Computed values

fluorinated wurtzite ZnO(101̄0) with 11.9 F per nm², Cl atom (bonded to 2 Zn of the surface) of reacted BCl3 (split into BCl2 (on O) and Cl (on Zn)), surface coverage 0.75 nm⁻²
functional: r2SCAN+rVV10
remark: the surface is metastable, as it has a lower form; other products may be lower
shortest Cl(adsorbate)–Zn(surface) bond length: 2.22 Å
maximum bond length r_max(Cl–Zn_surf): 2.36 Å
height z (z = 0 at the top heavy atom of the adsorbate-free surface): 0.1 Å